Computed values

## Cu4La3Ge4(121) surface (Immm)
r²SCAN results
surface energy: 1.05 J/m2

## Mo7Ga16SeO48(100) surface (Fmmm)
r²SCAN results
remark: may be polar
surface energy: 0.82 J/m2

## Ti13Co8Al9 (R3m), (10-11) surface
r²SCAN results
surface energy: 2.21 J/m2

## Pd5Sc2Ge3(010) surface (Cmc21)
r²SCAN results
surface energy: 1.24 J/m2